Computed values

With r2SCAN+U, we obtain for K4Cu3CdF12 [Im-3m] a closest Cu–F contact distance of 1.92 angstrom, a closest Cd–F contact distance of 2.19 angstrom and a closest K–F contact distance of 2.91 angstrom.